At the DFT-PBEsol level, MgSc₂ZrO₆ [R3, #146] shows an isotropic shear modulus μ (Hill approximation) of 78.26 GPa, an E_Hill of 203.4 GPa, a C11 of 300.6 GPa, a C12 of 145.7 GPa and a C13 of 102.3 GPa.

At the GFN1-xTB (tight binding) level, Pb₆HgSe₇ [I4/mmm, #139] shows an isotropic shear modulus μ (Hill approximation) of 40.54 GPa, an E_Hill of 105.7 GPa, a C11 of 147.8 GPa, a C12 of 111.6 GPa, a C13 of 9.73 GPa and a C33 of 250.1 GPa.

At the rVV10 level, Ga₄Te₃Se [Pm, #6] shows an isotropic shear modulus μ (Hill approximation) of 14.99 GPa, an E_Hill of 37.94 GPa, a maximum zone-centre vibrational frequency of the computational cell of 266.6 cm-1, a formation energy referenced to the R3m phases of GaSe and GaTe of 13.07 meV per atom and a Hill-averaged Poisson ratio of 0.265.

At the SevenNet-0 (machine-learned potential) level, K₂AlGaTe₄ [I-42m, #121] shows an isotropic shear modulus μ (Hill approximation) of 7.71 GPa, an E_Hill of 20.02 GPa, a C11 of 24.73 GPa, a C12 of 12.21 GPa, a C13 of 8.60 GPa and a C33 of 43.28 GPa.